Calculated properties

When the C$_{\mathrm{O}}$–Sc$_{\mathrm{Hf}}$ center in monoclinic hafnium dioxide [P2$_1$/c, monoclinic] (charge +1, spin 1, on the O site with 3 Hf at a mean 2.08 Å, about C1 symmetry, nucleus: Sc with 6 O at 2.06 to 2.19 Å and 1 C at 2.31 Å, part of the defect, 2.31 Å from the atom with the most spin) is calculated with PBEsol on HSE06 geometries (remark: not checked against measurements; the ground state is unsure), the e²qQ/h of ⁴⁵Sc is 15.5 MHz. When the As$_{\mathrm{N}}$–Sc$_{\mathrm{Ga}}$ center in GaN (gallium mononitride) (charge +2, spin 1, about Cs symmetry, nucleus: Sc with 4 N at 2.04 to 2.26 Å, 1 As at 2.52 Å and 3 Ga at 2.73 Å, part of the defect, 2.52 Å from the atom with the most spin) is calculated with r²SCAN on HSE06 geometries (remark: not checked against measurements), the e²qQ/h of ⁴⁵Sc is -16.2 MHz. When F on O's site next to Sc on Zr's site in monoclinic ZrO2 [P21/c] (charge +1, spin 1/2, on the O site with 3 Zr at a mean 2.09 Å, about C1 symmetry, nucleus: Sc with 6 O at 2.08 to 2.22 Å and 1 F at 2.19 Å, part of the defect, 2.16 Å from the atom with the most spin) is calculated with r²SCAN on HSE06 geometries (remark: not checked against measurements), the e²qQ/h of ⁴⁵Sc is -16.4 MHz.